DFT results

According to r2SCAN+rVV10, tetragonal CdZnTe2(001) [zincblende (100)] on top of orthorhombic BaTiO3(100) has a W_sep of 0.650 J m-2, a shortest interatomic distance across the interface of 2.06 angstrom and an interfacial dipole shift of 0.804 eV.

According to r2SCAN+rVV10 with HSE06 band edges, loellingite FeAs2(010) deposited on rhombohedral ZnPdF6(01-12) has a valence band step from ZnPdF6 to FeAs2 of 2.51 eV and a conduction band step from ZnPdF6 to FeAs2 of -0.0663 eV.

According to r2SCAN+rVV10 with HSE06 band edges, monoclinic La2Si2O7(011) deposited on cubic MgSe(100) has a valence band step from MgSe to La2Si2O7 of -3.26 eV and a conduction band step from MgSe to La2Si2O7 of 1.16 eV.

According to r2SCAN+rVV10, cubic ZrC(100) on top of orthorhombic ZrGe2(010) has a W_sep of 2.37 J m-2, a shortest interatomic distance across the interface of 1.98 angstrom and a contact potential V_c of 0.359 eV.

According to r2SCAN with hybrid band edges, an Al0.5Y0.5O1.29N0.14/4H-SiC stack (remark: a learned potential made the glass) has a valence band step from Al0.5Y0.5O1.29N0.14 to 4H-SiC of 1.79 eV.

According to r2SCAN with HSE06 band edges, the Ta/InAlP2(001) contact (remark: this method failed a lab check: a barrier's change between two contacts on one III–V crystal; this method failed a lab check: a barrier's change between two nitrides or other such compounds on Si or Ge) has an n-type Schottky barrier height of 1.03 eV and a p-type Schottky barrier height of 1.20 eV.

At the r2SCAN level, the CaCu6Ge2 (001) surface (P4/mmm) shows a γ_surf of 1.07 J m-2.

According to r2SCAN+rVV10, orthorhombic AuSn4(010) on top of orthorhombic BiF3(010) has a shortest interatomic distance across the interface of 2.72 angstrom and an interfacial dipole shift of -0.448 eV.

At the r2SCAN+rVV10 level, P-3m1 BaMg2As2(10-11) on P3121 Se(10-10) shows a W_sep of 0.528 J m-2, a shortest interatomic distance across the interface of 2.45 angstrom and an interfacial dipole shift of -0.928 eV.

According to r2SCAN+rVV10 with HSE06 band edges, P21/c SrBiO3(010) on P213 ZrOS(110) has a valence band step from ZrOS to SrBiO3 of -0.316 eV and a conduction band step from ZrOS to SrBiO3 of -2.71 eV.

According to r2SCAN+rVV10 with HSE06 band edges, cubic LaAlO3(110) with a tetragonal Pd4Se(100) overlayer (remark: this method failed a lab check: a barrier's change between two metals on one substrate) has an n-type Schottky barrier height of 1.78 eV and a p-type Schottky barrier height of 3.08 eV.

According to HSE06 with spin-orbit coupling where it matters, over all directions, Cd2TeSe (P-4m2) has an effective mass of electrons of 0.11 m_e.